[rev-vdW-DF2//r²SCAN+rVV10] SiCl4 adsorbed on a free monolayer of MoS2, with one top S in 16 missing, coverage 0.72 per nm², intact (remark: not checked against measurements): adsorption energy, defined as E(adsorbate/surface) − E(surface) − E(free adsorbate) = -0.41 eV
[rev-vdW-DF2//r²SCAN+rVV10] pyridine adsorbed on hydroxylated α-Al2O3(0001), with 15.3 bridging OH per nm², undissociated, 0.73 molecules/nm² (remark: not checked against measurements): adsorption energy, defined as E(adsorbate/surface) − E(surface) − E(free adsorbate) = -0.57 eV
[RPBE-D3//r²SCAN+rVV10] NH3 adsorbed on Si0.5Ge0.5(100), with OH on each dimer's Si and H on its Ge, on alternate sides of the row, coverage 0.82 per nm², intact (remark: not checked against measurements; one random arrangement of the alloy): adsorption energy, defined as E(adsorbate/surface) − E(surface) − E(free adsorbate) = -0.64 eV
[vdW-DF2] [AlMe2Cl]2 adsorbed on bare Cu(111), coverage 0.67 per nm², intact (remark: the same calculation in r2SCAN+rVV10 missed its lab check; at best metastable, as a reacted form is lower in r2SCAN+rVV10): adsorption energy, defined as E(adsorbate/surface) − E(surface) − E(free adsorbate) = -0.49 eV
[RPBE-D3//r²SCAN+rVV10] EtOH adsorbed on bare β-Si3N4(0001), undissociated, 0.67 molecules/nm² (remark: not checked against measurements; the surface is metastable, as it has a lower form; at best metastable, as a reacted form is lower in r2SCAN+rVV10): adsorption energy, defined as E(adsorbate/surface) − E(surface) − E(free adsorbate) = -0.34 eV
[ωB97M-V//r²SCAN+rVV10] 3-hexyne adsorbed on amorphous SiO2 with 4.1 Si-CH3 per nm², undissociated, 0.69 molecules/nm² (remark: not checked against measurements; one small patch, and a learned potential made the glass; at best metastable, as a reacted form is lower in r2SCAN+rVV10): adsorption energy, defined as E(adsorbate/surface) − E(surface) − E(free adsorbate) = -0.73 eV
[HSE06-D3//r²SCAN+rVV10] MoO2Cl2 on fluorinated m-HfO2(-111), surface F density 18.3 × 10¹⁴ cm⁻², undissociated, 0.76 molecules/nm² (remark: not checked against measurements; the surface is metastable, as it has a lower form; a bond of the surface opens): adsorption energy, defined as E(adsorbate/surface) − E(surface) − E(free adsorbate) = -1.22 eV
[vdW-DF2] H2 on Ru(0001) bearing a (2×2) quarter layer of O at hcp sites, undissociated, 0.99 molecules/nm² (remark: not checked against measurements; partly dissociated, with a bond stretched by over 18%): adsorption energy, defined as E(adsorbate/surface) − E(surface) − E(free adsorbate) = -0.21 eV
[RPBE] O adatom on clean TiN(100), coverage of 0.86 nm⁻² (remark: the same calculation in r2SCAN+rVV10 missed its lab check; a bond of the surface opens): adsorption energy, defined as E(adsorbate/surface) − E(surface) − E(free adsorbate) = -5.82 eV, ΔE_ads relative to ½ O2(g) = -2.92 eV
[RPBE//rev-vdW-DF2] SiH3N(CH3)2 adspecies on the Si termination of CoSi2(111) (remark: the same calculation in rev-vdW-DF2 missed its lab check): energy of adsorption (negative = exothermic) = 0.07 eV, formation energy (gas-phase reference states: CH4, NH3, SiH4, H2) = 2.20 eV
[RPBE-D3//r²SCAN+rVV10] Hf(MeCp)2Me(OMe) adsorbed on 4H-SiC(0001), with one OH on each top Si atom, undissociated, 0.56 molecules/nm² (remark: not checked against measurements; an idealized termination): adsorption energy, defined as E(adsorbate/surface) − E(surface) − E(free adsorbate) = -0.71 eV
[RPBE-D3//r²SCAN+rVV10] AlMe2Cl adsorbed on bare Ge(100), with buckled dimers (p(2×2)), undissociated, 0.78 molecules/nm² (remark: the same calculation in r2SCAN+rVV10 missed its lab check; counts from the monomer, though the vapour can be largely dimers; at best metastable, as a reacted form is lower in r2SCAN+rVV10): adsorption energy, defined as E(adsorbate/surface) − E(surface) − E(free adsorbate) = -1.19 eV